First-principles data

At the r2SCAN level, orthorhombic dipotassium trisulfide (100) (Cmc21, No. 36) (3.6 Å film) shows a conduction band minimum below the vacuum level of 2.65 eV.
According to HSE06, the (010) surface of CdHg2Se3 (Cc) (6.5 Å film) has a conduction band minimum below the vacuum level of 4.18 eV.
According to r2SCAN, rhombohedral ordered Cd0.25Hg0.75Te (11-20) (R3m, No. 160) (4.6 Å film) has a conduction band minimum below the vacuum level of 3.58 eV.
According to HISS, trigonal Li2Nb2Se3S (11-20) (P3m1, No. 156) (8.6 Å film) has a conduction band minimum below the vacuum level of 4.37 eV.
According to HSEsol, S on the Br site (site 2 of 3) in a sheet of AuAlClBr3 (1 in 18) (remark: doubtful) has a conduction band minimum below the vacuum level of 5.91 eV.
According to r2SCAN, orthorhombic VNbO4 (010) (Pbcn, No. 60) (5.7 Å film) has a conduction band minimum below the vacuum level of 4.69 eV.
At the r2SCAN+rVV10 level, the (11-20) surface of MgSc2MnO6 (R-3) (10.5 Å film) shows a conduction band minimum below the vacuum level of 4.26 eV.
At the rev-vdW-DF2 level, a nanosheet of hexagonal nickel(IV) oxide (P63mc, No. 186) (3 layers) shows a conduction band minimum below the vacuum level of 7.32 eV.
According to HSEsol, tetragonal B5N4P (100) (I-4, No. 82) (12.1 Å film) has a conduction band minimum below the vacuum level of 4.12 eV.
According to LDA, orthorhombic RbUAuSe3 (110) (Cmcm, No. 63) (4.0 Å film) has a conduction band minimum below the vacuum level of 3.75 eV.
At the rVV10 level, a nanosheet of trigonal In3SeF7 (P3m1, No. 156) (1 layer) (remark: doubtful) shows a conduction band minimum below the vacuum level of 4.88 eV.
At the r2SCAN level, the (110) surface of ThCl4 (I41/a) (9.1 Å film) shows a conduction band minimum below the vacuum level of 4.26 eV.